Experiment gives LiTaO3 (R3c) a piezoelectric coefficient d15 of 26 pC/N (corundum, single crystal, 298 K), a piezoelectric coefficient d31 of -2 pC/N (trigonal (3m), single crystal) and a piezoelectric coefficient d33 of 9.2 pC/N. When ferroelectric LiTaO3 in R3c is calculated with r2SCAN (remark: signs depend on the cell's orientation), the piezoelectric charge constant (d15) is 29.1 pC/N, the piezoelectric charge constant (d22) is 10.0 pC/N, the piezoelectric charge constant (d31) is -1.9 pC/N and the piezoelectric charge constant (d33) is 7.0 pC/N.

When rhombohedral ZnInGaO4 in R3m, no. 160 is calculated with r2SCAN (remark: signs depend on the cell's orientation), the piezoelectric charge constant (d15) is 3.3 pC/N, the piezoelectric charge constant (d22) is 1.5 pC/N, the piezoelectric charge constant (d31) is 2.0 pC/N and the piezoelectric charge constant (d33) is -4.3 pC/N.

When SrCaAs2 in P-62m is calculated with r2SCAN+rVV10 and r2SCAN (remark: signs depend on the cell's orientation), the piezoelectric charge constant (d11) is -2.1 pC/N.

When triclinic SrV3(BO3)4 in P1, no. 1 is calculated with PBEsol+U (remark: signs depend on the cell's orientation), the piezoelectric charge constant (d21) is -0.2 pC/N, the piezoelectric charge constant (d22) is 1.7 pC/N, the piezoelectric charge constant (d23) is -1.4 pC/N, the piezoelectric charge constant (d24) is -4.1 pC/N, the piezoelectric charge constant (d25) is 3.9 pC/N and the piezoelectric charge constant (d26) is 2.9 pC/N.

We ran r2SCAN on triclinic Sr2MoO5 in P1, no. 1 (remark: signs depend on the cell's orientation) and found that its piezoelectric charge constant (d21) is 0.0 pC/N, its piezoelectric charge constant (d22) is 0.0 pC/N, its piezoelectric charge constant (d23) is 0.0 pC/N, its piezoelectric charge constant (d24) is 0.1 pC/N, its piezoelectric charge constant (d25) is 1.2 pC/N and its piezoelectric charge constant (d26) is -0.5 pC/N.

When hexagonal Zn2Co3O8 in P6_3mc, no. 186 is calculated with r2SCAN+U and HSE06 (remark: signs depend on the cell's orientation), the piezoelectric charge constant (d15) is 0.6 pC/N, the piezoelectric charge constant (d31) is 0.6 pC/N and the piezoelectric charge constant (d33) is -0.4 pC/N.

When monoclinic TaO(PO4) in Cc, no. 9 is calculated with r2SCAN (remark: signs depend on the cell's orientation), the piezoelectric charge constant (d11) is 3.5 pC/N, the piezoelectric charge constant (d12) is -14.7 pC/N, the piezoelectric charge constant (d13) is 18.6 pC/N, the piezoelectric charge constant (d15) is 30.6 pC/N, the piezoelectric charge constant (d24) is -0.1 pC/N and the piezoelectric charge constant (d26) is -0.1 pC/N.

We ran r2SCAN on orthorhombic Mg2GaPN4 in Pmn2_1, no. 31 (remark: signs depend on the cell's orientation) and found that its piezoelectric charge constant (d15) is 5.6 pC/N, its piezoelectric charge constant (d24) is 3.3 pC/N, its piezoelectric charge constant (d31) is 1.6 pC/N, its piezoelectric charge constant (d32) is 3.7 pC/N and its piezoelectric charge constant (d33) is -5.4 pC/N.

When orthorhombic Ba2LaAlS5 in Cmc2_1, no. 36 is calculated with r2SCAN+rVV10 and r2SCAN (remark: signs depend on the cell's orientation), the piezoelectric charge constant (d15) is 1.1 pC/N, the piezoelectric charge constant (d24) is 3.6 pC/N, the piezoelectric charge constant (d31) is -1.0 pC/N, the piezoelectric charge constant (d32) is 6.9 pC/N and the piezoelectric charge constant (d33) is -4.3 pC/N.

When rhombohedral SnP2Se3S3 in R3, no. 146 is calculated with r2SCAN+rVV10 and r2SCAN (remark: signs depend on the cell's orientation), the piezoelectric charge constant (d11) is 0.1 pC/N, the piezoelectric charge constant (d14) is -9.9 pC/N, the piezoelectric charge constant (d15) is 2.3 pC/N, the piezoelectric charge constant (d22) is -1.3 pC/N, the piezoelectric charge constant (d31) is 0.6 pC/N and the piezoelectric charge constant (d33) is -2.3 pC/N.

We ran r2SCAN+rVV10 and r2SCAN on hexagonal Na3Ca3AlSb4 in P6_3mc, no. 186 (remark: signs depend on the cell's orientation) and found that its piezoelectric charge constant (d15) is 1.4 pC/N, its piezoelectric charge constant (d31) is 6.3 pC/N and its piezoelectric charge constant (d33) is -14.7 pC/N.

When triclinic RuGe4P4 in P1, no. 1 is calculated with r2SCAN (remark: signs depend on the cell's orientation), the piezoelectric charge constant (d31) is -0.2 pC/N, the piezoelectric charge constant (d32) is -0.3 pC/N, the piezoelectric charge constant (d33) is 0.8 pC/N, the piezoelectric charge constant (d34) is 0.9 pC/N, the piezoelectric charge constant (d35) is -1.1 pC/N and the piezoelectric charge constant (d36) is 0.7 pC/N.

We ran r2SCAN+U and HSE06 on triclinic CrTiO3 in P1, no. 1 (remark: signs depend on the cell's orientation) and found that its piezoelectric charge constant (d11) is -3.0 pC/N, its piezoelectric charge constant (d12) is -0.9 pC/N, its piezoelectric charge constant (d13) is 2.1 pC/N, its piezoelectric charge constant (d14) is -6.1 pC/N, its piezoelectric charge constant (d15) is 0.4 pC/N and its piezoelectric charge constant (d16) is -0.4 pC/N.

We ran r2SCAN+rVV10 and r2SCAN on Ag2HgGeTe3S in Cm (remark: signs depend on the cell's orientation) and found that its piezoelectric charge constant (d31) is -9.9 pC/N, its piezoelectric charge constant (d32) is -4.1 pC/N, its piezoelectric charge constant (d33) is 12.2 pC/N and its piezoelectric charge constant (d35) is -5.5 pC/N.

We ran r2SCAN+rVV10 and r2SCAN on ZnBeTe2 in R3m (remark: signs depend on the cell's orientation) and found that its piezoelectric charge constant (d15) is 2.1 pC/N, its piezoelectric charge constant (d22) is 1.4 pC/N, its piezoelectric charge constant (d31) is 0.6 pC/N and its piezoelectric charge constant (d33) is -1.3 pC/N.

We ran r2SCAN+U and HSE06 on monoclinic BiCrAsO6 in C2, no. 5 (remark: signs depend on the cell's orientation) and found that its piezoelectric charge constant (d14) is 89.3 pC/N, its piezoelectric charge constant (d16) is 94.0 pC/N, its piezoelectric charge constant (d21) is 0.6 pC/N, its piezoelectric charge constant (d22) is 2.9 pC/N, its piezoelectric charge constant (d23) is 1.3 pC/N and its piezoelectric charge constant (d25) is -1.1 pC/N.